Computed values

| compound | symmetry | theory | remark | mixing enthalpy with respect to Pm In2GaSb3 and Pm In2AlSb3 [meV/atom] |
|---|---|---|---|---|
| In4AlGaSb6 | Pm | hybrid DFT (HSE06) | doubtful: it includes the strain energy of another functional's geometry | 0.026 |